HSE06 ΔSCF on HSE06+D3(BJ) geometries predicts that a Hf atom (bonded to 5 O at 1.90 to 2.12 Å; 2.2 Å from the defect's centre; 5.2 Å into the amorphous HfO2 from the interface) at an O vacancy (charge +2; 3.2 Å into the amorphous HfO2 from the interface) in a stack of amorphous HfO2 on monolayer WS2 (remark: atoms' shifts narrowly missed their lab check; one small model of the interface; the frozen core made Hf's shifts 21% too large in test molecules) has an EB − ⟨EB⟩ for Hf 4f (average taken inside the amorphous HfO2 without the defect) of 0.74 eV.
r2SCAN ΔSCF on HSE06 geometries predicts that a Hf atom (bonded to 6 O at 1.92 to 2.71 Å and 1 Si at 2.60 Å; 2.2 Å from the defect's centre; 1.2 Å into the orthorhombic Hf0.5Zr0.5O2 from the interface) at an O vacancy (charge -2; 0.4 Å into the orthorhombic Hf0.5Zr0.5O2 from the interface) in a stack of orthorhombic Hf0.5Zr0.5O2(100) on amorphous SiO2 (remark: atoms' shifts narrowly missed their lab check; one small model of the interface; the alloy is an ordered stand-in; the frozen core made Hf's shifts 21% too large in test molecules) has a Hf 4f BE shift with respect to the mean line of pristine o-Hf0.5Zr0.5O2 of -1.73 eV.
HSE06 ΔSCF on r2SCAN geometries predicts that an Al–Hf defect pair (Al_Y–Hf_Y) in cubic Y2O3 (charge +1, on the Y site with 6 O at 2.25 to 2.33 Å and the Y site with 6 O at 2.28 Å, atom: Hf with 6 O at 2.02 to 2.19 Å, part of the defect) (remark: such values missed their lab check, which had only other elements; the frozen core may make Hf's shifts 10 to 20% too large) has a Hf 4f BE shift referenced to the hafnium-on-yttrium defect with charge +1 of -0.50 eV.
HSE06 ΔSCF predicts that a Hf atom (bonded to 1 H at 1.86 Å and 6 O at 2.00 to 2.52 Å; bonded to the added H; 0.9 Å into the amorphous SiO2 from the SiO2/Hf0.5Zr0.5O2 interface nearest the channel's lower face) at interstitial H (charge -1; 1.8 Å into the amorphous SiO2 from the SiO2/Hf0.5Zr0.5O2 interface nearest the channel's lower face) in a stack of Hf0.5Zr0.5O2/SiO2/Si(001) (remark: atoms' shifts narrowly missed their lab check; one small model of the interface; a final state kept from drawing electrons into an empty level; the frozen core made Hf's shifts 21% too large in test molecules; includes this model's interface dipole) has an EB − ⟨EB⟩ for Hf 4f (average taken inside the amorphous Hf0.5Zr0.5O2 without the defect) of -0.58 eV.
PBEsol ΔSCF on r2SCAN geometries predicts that Hf on Al's site next to Sr on La's site in rhombohedral LaAlO3 (space group R-3c) (charge 0, atom: Hf with 6 O at 2.00 to 2.03 Å, part of the defect) (remark: such values missed their lab check, which had only other elements; the frozen core may make Hf's shifts 10 to 20% too large) has a Hf 4f BE shift referenced to the hafnium-on-aluminum defect with charge +1 of -0.13 eV.
r2SCAN ΔSCF predicts that a Nb–S defect pair (Nb_Hf–S_O) in m-HfO2 (charge +1, on the O site with 3 Hf at 2.04 to 2.14 Å, atom: Hf with 6 O at 2.03 to 2.25 Å and 1 S at 2.57 Å, 2.6 Å from the defect) (remark: such values missed their lab check, which had only other elements; the frozen core may make Hf's shifts 10 to 20% too large) has a Hf 4f core-level shift relative to the perfect crystal of 0.14 eV, an initial-state component of the hafnium 4f XPS chemical shift, referenced to the defect-free host of 0.29 eV and a ΔEB(Hf 4f) due to final-state effects (vs. the pristine host) of -0.15 eV.